DFT results

## Pd3Pt2Al in Cmmm, No. 65
DFT (r2SCAN) results
bulk modulus: 212 GPa